We ran r2SCAN+rVV10 on Hf_i (intralayer) in free-standing monolayer 1T-HfSe2 (remark: depends on the cell's size; the same atoms are lower as another defect; not checked against measurements) and found that its ΔHf for q = 0 with hcp Hf as the reservoir is 2.25 eV, its defect formation energy in the neutral charge state, Hf-rich limit is 2.25 eV and its defect formation energy in the neutral charge state, Se-rich limit is 6.65 eV.

When a N_O-Mg_Si pair in α-quartz silicon(IV) oxide (charge +1, spin 1, about C1 symmetry, nucleus: O with 1 N at 1.25 Å and 1 Si at 1.83 Å, 1.25 Å from the atom with the most spin) is calculated with PBEsol on HSE06 geometries, the isotropic hyperfine parameter a for ¹⁷O is -13.7 MHz, the b(¹⁷O) in A∥ = a + 2b is 21.3 MHz, the ¹⁷O nuclear quadrupole coupling e²Qq/h is -10.2 MHz and the spin density integrated over the atom's Voronoi cell is 0.490 electrons.

We ran LAK on r2SCAN geometries on an O atom (bonded to 2 In and 2 Zn at 1.97 to 2.34 Å) in amorphous multicomponent oxide with In, Ga and Zn cations in a mole ratio of 1:1:4 (undefected host, quenched structure no. 4) (remark: such values missed their lab check; a learned potential made the glass; the sign means little, as η is near 1) and found that its ¹⁷O quadrupole coupling C_Q (eQV_zz/h) is -2.42 MHz.

We ran TASK on D019 Al3Y [P63/mmc] (remark: not checked against measurements) and found that its areal ballistic conductance for transport normal to the (0001) plane is 0.569 ×10¹⁵ S/m², its areal ballistic conductance for transport normal to the (10-10) plane is 0.316 ×10¹⁵ S/m², its areal ballistic conductance for transport normal to the (11-20) plane is 0.326 ×10¹⁵ S/m², its areal ballistic conductance for transport normal to the (10-11) plane is 0.491 ×10¹⁵ S/m² and its direction-averaged specific Sharvin conductance is 0.424 ×10¹⁵ S/m².